SnPtS2Se2 (C2/m) by PET-OMat-S+D3(BJ) (machine-learned potential) (remark: without LO-TO splitting) → highest Γ-point phonon frequency 317 cm^-1
SnIn (C2/m), (010) surface, 8.4 Å film by DFT-PBEsol → work function φ 4.03 eV
W4TeS7, sheet by DFT-PBEsol → mean nearest-neighbor separation 2.432 Å, thickness between the outermost atoms 3.500 Å, length of lattice vector a 6.339 Å, unit-cell parameter b 11.53 Å, average distance from Te to its 3 nearest neighbors 2.769 Å, average distance from S to its 3 nearest neighbors 2.431 Å
Pd2CaAs2 (I4/mmm) by MACE-MPA-0 (machine-learned potential) → mean atomic volume 19.4 A^3/atom
AgCu7PbN3 (Cm), close pair by r2SCAN+SOC (remark: doubtful: it includes the strain energy of another functional's geometry) → pair interaction energy (negative = attractive) -1.449 eV
rutile MnF2, (001) facet, film thickness 8.3 Å by WC (remark: not the ground state) → magnetic moment per atom 1.67 μB/atom
AgHF2 (R-3m) by DFT-r2SCAN → calculated largest spacing between adjacent energy levels near the Fermi level 2.043 eV, calculated electronic gap between occupied and empty levels 2.043 eV
MoSeTe (Pm) by PBE+D3(BJ) → near-Fermi-level density of states (DOS, window half-width ≈ 0.4 eV) 0.349 states/eV per atom
Sr2N (R-3m) by DFT-PBEsol → mean atomic volume 28.7 A^3/atom
TiHfN2 (P-6m2) by DFT (LDA) → heat of formation -2.04 eV per atom
Co2CuAg (Pmm2) by SCAN → magnetic moment per atom 0.88 μB/atom
hessite (Ag2Te) by r2SCAN+D4 → calculated electronic gap between occupied and empty levels 0.000 eV
Sn2ZnNi, (10-10) slab, thickness ≈ 7 Å by DFT-PBE → near-Fermi-level density of states (DOS, window half-width ≈ 0.2 eV) 0.559 states/eV per atom
antifluorite SnMg2, (111) facet, film thickness 7.8 Å by DFT-PBE (remark: doubtful: it includes the strain energy of another functional's geometry) → surface energy 0.44 J/m^2
BiSbTe3, two-dimensional (2D) nanosheet by LAK → VBM depth below vacuum 5.22 eV
Sn9Si3O16 (C222), neutral missing tin atom (VSn) (site 2 of 3), 28-atom simulation cell by DFT-r2SCAN → mean outward relaxation of the nearest neighbours around the defect 0.128 Å, maximum host-atom displacement 0.351 Å
beta-BiI, bismuth-site tin (SnBi) (3-fold site), substitution level 1/12 by r2SCAN+D3(BJ) → substitution energy E_sub 0.84 eV
ZrTa6C7 (R-3m), Mo substituting for Ta (site 1 of 3), 16.7% Mo by DFT-PBEsol → length of lattice vector a 3.151 Å, lattice constant c 53.92 Å, average distance from the impurity site to the 6 nearest atoms 2.193 Å, volume change per atom -1.094 %
Ni2La2I (P-6m2), (11-20) facet, film thickness 6.1 Å by DFT-r2SCAN (remark: doubtful: it includes the strain energy of another functional's geometry) → surface energy 0.94 J/m^2
SnPb2SeTe2 (P-3m1), (10-10) facet, film thickness 7.8 Å by DFT (LDA) → surface energy 0.46 J/m^2
hcp Cu (P6_3/mmc), (10-10) facet, film thickness 8.7 Å by WC (remark: doubtful: it includes the strain energy of another functional's geometry) → surface energy 1.68 J/m^2; vs experiment: Cu (Fm-3m): mean surface energy = 1.65 J/m² (solid-vapour)
Al2Ga3ScN6 (Cm) by DFT-PBEsol → ⟨ε∞⟩ 5.635, directionally averaged long-wavelength refractive index 2.374
inverse Heusler RuMn2Si, neutral missing silicon atom (VSi), 32-atom host supercell, chemical potentials taken from the elemental phases by DFT-PBEsol (remark: doubtful) → E_f 4.44 eV
ZrNb2 (Fmmm), (010) surface, 19.7 Å film by PW91 (remark: doubtful: it includes the strain energy of another functional's geometry) → surface energy 1.68 J/m^2